DFT results

1. Ga$_4$AlAs$_2$P$_2$Sb (Cm): PBE+D3(BJ) (remark: doubtful: it includes the strain energy of another functional's geometry) enthalpy of formation -0.31 eV atom⁻¹
2. γ-GaSe (R3m), sheet, 1 layer: DFT (LDA) enthalpy of formation -0.52 eV atom⁻¹
3. La$_3$Si$_2$ (P4/mbm): r2SCAN+D3(BJ) (remark: doubtful: it includes the strain energy of another functional's geometry) enthalpy of formation -0.72 eV atom⁻¹
4. In2Si2O7 (C2/m): DFT-PBEsol (remark: doubtful: it includes the strain energy of another functional's geometry) enthalpy of formation -2.27 eV atom⁻¹
5. Pb$_4$CdSTe$_4$ (R3m): DFT-PBEsol enthalpy of formation -0.38 eV atom⁻¹
6. WMo (P2$_1$/m): PET-OMAD-S (machine-learned potential) enthalpy of formation 0.00 eV atom⁻¹
7. MgHf$_2$N$_3$I (P4/mmm): DFT (LDA) (remark: doubtful: it includes the strain energy of another functional's geometry) enthalpy of formation -1.80 eV atom⁻¹
8. SnGe (Fmmm): DFT (LDA) enthalpy of formation 0.17 eV atom⁻¹
9. Mn3Au3Sn2 (Amm2): MACE-MPA-0 (machine-learned potential) enthalpy of formation 0.04 eV atom⁻¹
10. otavite (cadmium(II) carbonate) (R$\bar{3}$c): DFT-r2SCAN enthalpy of formation -1.53 eV atom⁻¹ [measured: formation enthalpy -750.6 kJ/mol (otavite, 298 K)]
11. Mg$_2$Zn$_6$S$_6$SeTe (Cm): DFT-PBEsol enthalpy of formation -0.82 eV atom⁻¹
12. MgCdSe2 (Pmn21): PET-OMat-S (machine-learned potential) enthalpy of formation -0.94 eV atom⁻¹
13. HfZrTi$_6$N$_8$ (Amm2): revPBE enthalpy of formation -1.76 eV atom⁻¹
14. TaNbN$_2$ (P$\bar{6}$m2): DFT-PBE (remark: doubtful: it includes the strain energy of another functional's geometry) enthalpy of formation -1.03 eV atom⁻¹
15. Li$_3$GdAg$_4$ (Im$\bar{3}$m): DFT-PBEsol enthalpy of formation -0.09 eV atom⁻¹
16. Ta$_2$NbN$_3$ (P$\bar{6}$2m): PET-MAD-S 1.6 (machine-learned potential) enthalpy of formation -1.31 eV atom⁻¹
17. Y$_3$BiO$_4$S$_2$ (Amm2): DFT-PBE (remark: doubtful: it includes the strain energy of another functional's geometry) enthalpy of formation -2.51 eV atom⁻¹
18. CaCuP (P63/mmc): DFT-r2SCAN enthalpy of formation -1.00 eV atom⁻¹
19. HfN (P63mc): rev-vdW-DF2 enthalpy of formation -1.55 eV atom⁻¹ [measured: HfN (B1, Fm-3m): formation enthalpy -88.2 kcal/mol (298 K)]
20. MgZnTe$_2$ (P3m1): DFT-PBE (remark: doubtful: it includes the strain energy of another functional's geometry) enthalpy of formation -0.64 eV atom⁻¹
21. NiTi$_2$ (Fm$\bar{3}$m): DFT-PBE enthalpy of formation 0.04 eV atom⁻¹ [measured: NiTi2 (Fd-3m): formation enthalpy -20 kcal/mol (298 K)]
22. diarsenic triselenide (C2/m): PBE+D3(BJ) enthalpy of formation -0.13 eV atom⁻¹ [measured: As2Se3 (rhomb): formation enthalpy -102.5 kJ/mol, or -0.2125 eV/atom (298 K)]
23. Ti$_2$GeO$_6$ (C222): DFT-r2SCAN enthalpy of formation -2.73 eV atom⁻¹
24. Ta3SiGe4 (P-43m): DFT-r2SCAN enthalpy of formation 0.85 eV atom⁻¹